Simulation summary

Calculations on a sheet of ZrSnSe2Te2 (+2.4% uniaxial strain along a shortest lattice vector) with PBE (remark: doubtful) yield an electronic DOS in a window of about ±0.2 eV centered on the Fermi energy of 0.313 states/eV per atom.
Calculations on CoPt2NiSi4 (Pm) with rev-vdW-DF2 (remark: doubtful: the average over energy may be far from the value at the Fermi level itself, and can even change the other way) yield an electronic DOS in a window of about ±0.2 eV centered on the Fermi energy of 0.302 states/eV per atom.
Calculations on tetragonal Bi2Mn2O3Se2 (I4/mmm) with r2SCAN+rVV10 (remark: not the ground state) yield an electronic DOS in a window of about ±0.2 eV centered on the Fermi energy of 0.088 states/eV per atom, a near-E_F spin polarization of 30.99 % and a maximum local spin moment of 4.362 μB.
With optB88-vdW, we obtain for Sn2SSe3 (P3m1) an electronic DOS in a window of about ±0.2 eV centered on the Fermi energy of 0.503 states/eV per atom.
With PBE, we obtain for tetragonal In3O4Br (P4/mmm) (at 16 gigapascals) (remark: doubtful) an electronic DOS in a window of about ±0.2 eV centered on the Fermi energy of 0.282 states/eV per atom.
With PBE, we obtain for Ti2PbC (P63/mmc) (+1.5% biaxial strain in the (0001) plane, other dimensions held) an electronic DOS in a window of about ±0.2 eV centered on the Fermi energy of 0.564 states/eV per atom.
Calculations on orthorhombic Ru7Ni3 (Amm2) (ε_biax = +1.6% in the (100) plane, all other strains zero) with PBEsol yield an electronic DOS in a window of about ±0.2 eV centered on the Fermi energy of 1.222 states/eV per atom.
With SCAN, we obtain for tetragonal LiCaMg2 (P4/mmm) (biaxial ε_∥ = +2.4%, (001) plane) an electronic DOS in a window of about ±0.2 eV centered on the Fermi energy of 0.519 states/eV per atom and an average of the two in-plane principal stresses (tension taken as positive) of 1.064 GPa.
Calculations on orthorhombic ordered Sn0.5Ge0.25Si0.25 (Pmm2) (biaxial ε_∥ = +1%, (001) plane) with PBE yield an electronic DOS in a window of about ±0.2 eV centered on the Fermi energy of 0.053 states/eV per atom.
With revPBE, we obtain for hexagonal VAl (P-6m2) (ε_biax = +4.5% in the (0001) plane, all other strains zero) an electronic DOS in a window of about ±0.2 eV centered on the Fermi energy of 0.798 states/eV per atom, an average electron speed at the Fermi level of 3.277 10⁵ m/s, an E_strained − E_unstrained of 57.09 meV atom⁻¹ and an average of the two in-plane principal stresses (tension taken as positive) of 11.99 GPa.
With PBE, we obtain for La2RuAlO6 (R-3) (-0.5% uniaxial strain along [0001]) an electronic DOS in a window of about ±0.2 eV centered on the Fermi energy of 0.470 states/eV per atom, a near-E_F spin polarization of -92.93 %, a maximum local spin moment of 0.738 μB, an E_strained − E_unstrained of 0.194 meV atom⁻¹ and a stress along the uniaxial loading direction (positive for tension) of -0.860 GPa.
Calculations on trigonal Hf2ZrSe3Te3 (P3m1) (biaxial ε_∥ = -0.5%, (0001) plane) with PBEsol yield an electronic DOS in a window of about ±0.2 eV centered on the Fermi energy of 0.260 states/eV per atom.